{"formula": "hydroxylated α-Al2O3(0001), with 15.3 bridging OH per nm²", "case": "band of the bend of OH bonded to two Al (the 4th highest in wavenumber of 4 such; one mode per cell) at the reacting site after the step O-H* + Si(nPr)Cl3 → O-Si(nPr)Cl2* + HCl, 1.4 nm² cell", "xc": "r2SCAN+rVV10", "remark": "not checked against measurements; the product may have lower forms; less sure, as it couples to atoms that were held", "per-cell infrared absorption intensity for light polarized normal to the surface [km/mol]": 32}
{"formula": "bare In₂O₃(111) in the bixbyite structure", "case": "band of the In-O stretch of O bonded to In and Mo (2 modes per cell) at the reacting site after the step MoO2Cl2 → MoO2Cl* + Cl*, 1.8 nm² cell", "xc": "DFT (PBEsol)", "remark": "not checked against measurements; other bonds also changed, which the equation doesn't show; the product may have lower forms; less sure, as it couples to atoms that were held", "per-cell infrared absorption intensity for light polarized normal to the surface [km/mol]": 15}
{"formula": "otherwise H-covered Si(001)-2×1, with its top layer of Ge", "case": "band of the symmetric Ge-Si stretch of Si bonded to two Ge (one mode per cell) at the reacting site after the step SiH2* → Si* + H2(g) (bridging the two atoms of one dimer (Ge and Ge)), 2.4 nm² cell", "xc": "DFT (PBEsol)", "remark": "not checked against measurements; the product may have lower forms", "per-cell infrared absorption intensity for light polarized normal to the surface [km/mol]": 0.6}
{"formula": "a-InGaZnO₄ with 6.9 surface OH sites per nm²", "case": "band of the bend of OH bonded to Ga and In (the 2nd highest in wavenumber of 3 such; one mode per cell) at the reacting site after the step O-H* + O-AlCl2* → (O)2AlCl* + HCl (earlier: AlCl3 monomer binds at O-H and loses Cl as HCl), 1.2 nm² cell", "xc": "DFT (PBEsol)", "remark": "not checked against measurements; one small patch, and a learned potential made the glass; other bonds also changed, which the equation doesn't show; the product may have lower forms; rough, from few k-points", "IR intensity per cell summed over both in-plane directions [km/mol]": 27}
{"formula": "amorphous Si₃N₄ with 4.3 NH₂/nm² and 4.3 NH/nm²", "case": "band of the antisymmetric N-H stretch of hydrogen-bonded NH2 bonded to Si (one mode per cell) at the reacting site before the step N-H* + SiMe3(NMe2) → N-SiMe3* + HNMe2, 1.2 nm² cell", "xc": "DFT (PBEsol)", "remark": "not checked against measurements; one small patch, and a learned potential made the glass", "per-cell infrared absorption intensity for light polarized normal to the surface [km/mol]": 2.4}
{"formula": "Si₀.₅Ge₀.₅(100) decorated with OH on each dimer's Si atom and H on its Ge atom, zigzag along the row", "case": "band of the O-H stretch of OH bonded to Si (3 modes per cell) at the reacting site before the step O-H* + HfCl4 → O-HfCl3* + HCl, 1.2 nm² cell", "xc": "rev-vdW-DF2", "remark": "not checked against measurements; one random arrangement of the alloy", "per-cell infrared absorption intensity for light polarized normal to the surface [km/mol]": 38}
{"formula": "amorphous SiO2 with 4.1 OH per nm²", "case": "band of the bend of OH bonded to Si (the 2nd highest in wavenumber of 3 such; 2 modes per cell) at the reacting site before the step O-H* + O-MoOCl3* → (O)2MoOCl2* + HCl (earlier: MoOCl4 binds at O-H and loses Cl as HCl), 1.5 nm² cell", "xc": "DFT (PBEsol)", "remark": "not checked against measurements; one small patch, and a learned potential made the glass; rough, from few k-points", "IR intensity per cell summed over both in-plane directions [km/mol]": 600}
{"formula": "fluorinated hexagonal La2O3(0001), with 15.0 F per nm²", "case": "band of the symmetric La-F stretch of F bonded to two La (mixed with the antisymmetric La-F stretch of F bonded to four La; antisymmetric La-F stretch of F bonded to three La; one mode per cell), 1.2 nm² cell", "xc": "DFT (PBEsol)", "remark": "not checked against measurements; one of several forms of this termination; less sure, as it couples to atoms that were held", "per-cell infrared absorption intensity for light polarized normal to the surface [km/mol]": 2.9}
{"formula": "bare Mo(110)", "case": "band of the twist of CH2 bonded to C and Ru (mixed with the rock of CH2 bonded to C and Ru; the higher in wavenumber of 2 such; one mode per cell) at the reacting site after the step Ru(dmbd)(CO)3 → Ru(dmbd)(CO)2* + CO* (dmbd = 2,3-dimethylbutadiene), 1.1 nm² cell", "xc": "r2SCAN+rVV10", "remark": "not checked against measurements; the product may have lower forms", "per-cell infrared absorption intensity for light polarized normal to the surface [km/mol]": 0.4}
{"formula": "bare Ir(111)", "case": "band of the C-O stretch of CO bonded to Co and Ir (one mode per cell) at the reacting site after the step CoCp(CO)2 → Co(C5H5)(CO)* + CO*, 1.0 nm² cell", "xc": "DFT (PBEsol)", "remark": "not checked against measurements; the product may have lower forms", "per-cell infrared absorption intensity for light polarized normal to the surface [km/mol]": 60}
{"formula": "AlN(10-10), with one NH2 on each top Al and one H on each top N", "case": "band of the torsion of NH2 bonded to Al (mixed with the wag of NH2 bonded to Al; rock of NH2 bonded to Al; one mode per cell) at the reacting site before the step N-H* + MoO2Cl2 → N-MoO2Cl* + HCl, 0.9 nm² cell", "xc": "DFT (PBEsol)", "remark": "not checked against measurements; less sure, as it couples to atoms that were held; rough, from few k-points", "IR intensity per cell summed over both in-plane directions [km/mol]": 520}
{"formula": "a-HfO₂ with 6.7 surface OH sites per nm²", "case": "band of the bend of OH bonded to two Hf (mixed with the symmetric Hf-O stretch of OH bonded to two Hf; the 7th highest in wavenumber of 7 such; one mode per cell) at the reacting site after the step O-HfCl3* + H2O → O-HfCl2(OH)* + HCl (earlier: HfCl4 binds at O-H and loses Cl as HCl), 1.2 nm² cell", "xc": "DFT (PBEsol)", "remark": "not checked against measurements; one small patch, and a learned potential made the glass; the product may have lower forms", "per-cell infrared absorption intensity for light polarized normal to the surface [km/mol]": 2.0}
{"formula": "bare Ru(0001)", "case": "band of the torsion of CH3 bonded to C (the higher in wavenumber of 2 such; one mode per cell) at the reacting site after the step SiH3(NiPr2) → SiH3* + NiPr2*, 1.0 nm² cell", "xc": "DFT (PBEsol)", "remark": "not checked against measurements; the product may have lower forms", "per-cell infrared absorption intensity for light polarized normal to the surface [km/mol]": 0.3}
{"formula": "clean W(110)", "case": "band of the bend of CH bonded to two C and W (the 5th highest in wavenumber of 7 such; one mode per cell) at the reacting site after the step aniline → NHPh* + H* (aniline dissociates at a bond to H), 1.1 nm² cell", "xc": "r2SCAN+rVV10", "remark": "not checked against measurements; the product may have lower forms", "per-cell infrared absorption intensity for light polarized normal to the surface [km/mol]": 4.2}
{"formula": "clean Cu(111)", "case": "band of the symmetric Cu-O stretch of O bonded to three Cu (mixed with the antisymmetric Ru-O stretch of O bonded to three Cu and Ru; one mode per cell) at the reacting site after the step RuO4 → RuO3* + O*, 0.9 nm² cell", "xc": "DFT (PBEsol)", "remark": "not checked against measurements; the product may have lower forms", "per-cell infrared absorption intensity for light polarized normal to the surface [km/mol]": 3.0}